Q: What does r2SCAN meta-GGA give for a Pd₆Ag₂B(111) slab [Fm-3m, No. 225] (4.6 Å film) (remark: doubtful)?
A: The DOS near EF (about ±0.2 eV) is 0.469 states/eV per atom.

Q: What does BEEF-vdW give for a GdAu₂Si₂(100) slab [I4/mmm, No. 139] (8.5 Å film)?
A: The magnetic moment is 1.41 Bohr magnetons per atom.

Q: What does r2SCAN meta-GGA give for the (10-10) surface of YAgSn [P63mc] (12.1 Å film)?
A: The average nearest-neighbor distance ⟨dNN⟩ is 2.893 angstrom, the geometric slab thickness excluding atomic radii is 10.94 angstrom and the separation of the closest pair of atoms is 2.790 angstrom.

Task: estimate the PET-OMat-S (machine-learned potential) result for MnAl3 [P42/mnm].
Answer: elastic stiffness constant C44 89.61 GPa, Poisson's ratio (Voigt–Reuss–Hill average) 0.239, polycrystalline longitudinal sound velocity 7.179 km/s, shear sound speed (polycrystalline) 4.202 km/s and Debye characteristic temperature from elastic data 548.5 K

Q: What does r2SCAN meta-GGA give for an Y-for-Nb substitution in zeta-diniobium pentoxide (8.33% Y)?
A: The total magnetic moment per cell is 2 μB and the maximum local spin moment is 0.745 μB.

Task: estimate the HSE06 hybrid DFT result for a Sn-for-Al substitution in Ti₆RuAlC₄ [P-6m2, No. 187] (1 in 4).
Answer: DOS near EF (about ±0.4 eV) 0.286 states/eV per atom

Task: estimate the r2SCAN+D3(BJ) result for the neutral In self-interstitial in InAs (indium monoarsenide) [P4₂/mnm, No. 136] (32-atom cell).
Answer: theoretical maximum bandgap in the neighbourhood of the Fermi energy 0.286 eV and theoretical electronic gap between occupied and empty levels 0.000 eV
In the lab, undoped InAs (sphalerite, F-43m) shows a band gap of 0.36 eV (at Γ).

Task: estimate the MACE-MPA-0 (machine-learned potential) result for Rb4RhO4 [C2/m].
Answer: bulk modulus K 27 GPa